C2H6 adsorbed on the Rh(211) surface was studied in rev-vdW-DF2, where its longest C-H bond length in the adsorbate equals 1.13 angstrom and its C-C bond length of the adsorbed species equals 1.52 angstrom.